CH2CHC(ads) on Ni(111) by optB88-vdW//rev-vdW-DF2 (remark: the same calculation in rev-vdW-DF2 missed its lab check) => formation energy (reference species: CH4(g), H2(g)) 3.14 eV
Cl on O's site in amorphous In-Ga-Zn oxide (In:Ga:Zn = 2:1:1), at an O site originally bonded to Ga at 1.84 Å, Zn at 1.86 Å, In at 2.14 Å, Fermi level at the conduction band minimum, against ½Cl2 and ½O2 by HSE06 (remark: a learned potential made the glass; not checked against measurements; one site in one model; includes a lasting rearrangement of the glass) => defect formation energy, q = +1 1.06 eV
Cl_i in a melt-quenched a-InGaZnO4 model, dT/dt = -3 K/ps during the quench, site where the -1 charge state is a chloride anion, Cl coordinated to one Ga at 2.47 Å and two Zn at 2.79 and 2.81 Å, EF at the conduction band edge, with respect to 1/2 Cl2 by HSE06 (remark: a learned potential made the glass; not checked against measurements; one site in one model) => defect formation energy, q = -1 -0.22 eV
cyclo-C(CC)CCCHCHCH adsorbed on Ru(10-15) by RPBE//rev-vdW-DF2 (remark: the same calculation in rev-vdW-DF2 missed its lab check) => formation energy (reference species: CH4(g), H2(g)) 10.70 eV
Rh(CH2CHCH2)2(ads) on Rh(211) by r2SCAN+rVV10//rev-vdW-DF2 (remark: the same calculation in rev-vdW-DF2 missed its lab check; the slab's lower magnetic state isn't used) => E_form (ref. Rh(s), CH4(g), H2(g)) 3.79 eV
Mo(OH)(ads) on Mo(111) by RPBE//rev-vdW-DF2 (remark: the same calculation in rev-vdW-DF2 missed its lab check) => E_form (ref. Mo(s), H2O(g), H2(g)) -1.09 eV
cyclo[C(CCH2)CCHCHCH] adsorbed on RuSi(110) (CsCl structure) with mixed Ru/Si termination by RPBE//rev-vdW-DF2 (remark: the same calculation in rev-vdW-DF2 missed its lab check) => formation energy (reference species: CH4(g), H2(g)) 10.16 eV
adsorbed CHC on the silicon-terminated (210) surface of TiSi (indexed with b < c < a) by RPBE//rev-vdW-DF2 (remark: the same calculation in rev-vdW-DF2 missed its lab check) => formation energy (reference species: CH4(g), H2(g)) 3.53 eV
a Si vacancy near the interface of SiO2 on Si0.75Ge0.25(001) strained to Si, 3.3 Å into the Si0.75Ge0.25 from interface 2, at a site bonded to 1 Ge + 3 Si, Fermi level at the VBM of Si0.75Ge0.25, against Si by HSE06 (remark: one site in one model; a nearby site is lower; a lower state of another sort isn't counted; not checked against measurements) => formation energy (q = 0) 3.10 eV
CCHO adsorbed on Ir(211) by r2SCAN+rVV10//rev-vdW-DF2 (remark: the same calculation in rev-vdW-DF2 missed its lab check) => formation energy (gas-phase references: CH4, H2O, H2) 2.20 eV
N vacancy near the SiO2/Si3N4 interface, 3.6 Å from interface 2 on the amorphous Si3N4 side, bonded to 3 Si atoms, EF at the valence-band top of amorphous Si3N4, relative to molecular N2 by HISS (remark: one site in one model; not checked against measurements) => formation energy (q = 0) 4.40 eV, formation energy (q = -1) 7.99 eV, formation energy (q = -2) 12.39 eV
CH2CH(ads) on Pt(111) by RPBE//rev-vdW-DF2 (remark: the same calculation in rev-vdW-DF2 missed its lab check) => formation energy (reference species: CH4(g), H2(g)) 2.22 eV
Ir(C2H5)(CO)3* on Al/Ir-terminated IrAl(110) by r2SCAN+rVV10//rev-vdW-DF2 (remark: the same calculation in rev-vdW-DF2 missed its lab check) => formation energy ΔEf with respect to solid iridium and gaseous CH4, H2O and H2 5.43 eV
Ti(NH2)F2* on N/Ti-terminated TiN(100) by RPBE//rev-vdW-DF2 (remark: the same calculation in rev-vdW-DF2 missed its lab check) => formation energy ΔEf with respect to solid titanium and gaseous HF, NH3 and H2 -3.89 eV
Hf(cyclo[CCHCHCHCH])Cl3 adsorbed on Hf/N-terminated HfN(100) by optB88-vdW//rev-vdW-DF2 (remark: the same calculation in rev-vdW-DF2 missed its lab check) => formation energy ΔEf with respect to solid hafnium and gaseous CH4, HCl and H2 -3.90 eV
CH2CHCHC adsorbed on C49 TiSi2(021) with Si termination (a < c < b setting) by optB88-vdW//rev-vdW-DF2 (remark: the same calculation in rev-vdW-DF2 missed its lab check) => formation energy (reference species: CH4(g), H2(g)) 3.84 eV